Formula, Symmetry, Case, Theory, Volume [Å³ per atom]
rhombohedral Cr3MnSi4, "R3, no. 146", "biaxial ε∥ = +0.8%, (0001) plane", MACE-MPA-0 (machine-learned potential), 13
monoclinic S2Zr, "P21/c, no. 14", "biaxial ε∥ = -1.2%, (001) plane", GFN1-xTB (tight binding), 21